At the transition-state theory on PBEsol with r²SCAN+rVV10's prefactor level, a single Au adatom on the Ag(110) surface (remark: the same calculation in r2SCAN+rVV10 missed its lab check on barriers; the prefactor is assumed, and may be tenfold off) shows a site-exchange rate per path with a top-layer atom, 25 °C of 5.2e+06 s⁻¹, a site-exchange rate per path with a top-layer atom, 100 °C of 6.4e+07 s⁻¹, a site-exchange rate per path with a top-layer atom, 250 °C of 1.1e+09 s⁻¹ and a site-exchange rate per path with a top-layer atom, 400 °C of 5.6e+09 s⁻¹.